## low quartz (SiO<sub>2</sub>), sulfur atom occupying an oxygen lattice site next to a tin atom occupying a silicon lattice site, charge -1, spin 1/2, about C1 symmetry, nucleus: O with 1 Si at 1.59 Å and 1 Sn at 2.01 Å, 2.01 Å from the atom with the most spin
PBEsol on HSE06 geometries results
isotropic part of the ¹⁷O hyperfine tensor: -104 MHz
¹⁷O anisotropic HFCC A<sub>aniso</sub> (A∥ = A<sub>iso</sub> + 2A_aniso): -23.9 MHz
¹⁷O quadrupolar coupling constant C<sub>Q</sub>: 3.62 MHz
∫(ρ↑ − ρ↓) dV over the atom's Voronoi cell: 0.156 electrons

## monoclinic ZrO2 (space group P21/c), Ir on Zr's site, charge -2, spin 1/2, about C1 symmetry, nucleus: O with 1 Ir at 1.93 Å and 2 Zr at 2.03 to 2.14 Å, 1.93 Å from the atom with the most spin
DD-PBE0 on HSE06 geometries results
remark: this charge is never the stable one
isotropic part of the ¹⁷O hyperfine tensor: -3.44 MHz
¹⁷O anisotropic HFCC A<sub>aniso</sub> (A∥ = A<sub>iso</sub> + 2A_aniso): -16.0 MHz
¹⁷O quadrupolar coupling constant C<sub>Q</sub>: -3.31 MHz
∫(ρ↑ − ρ↓) dV over the atom's Voronoi cell: 0.099 electrons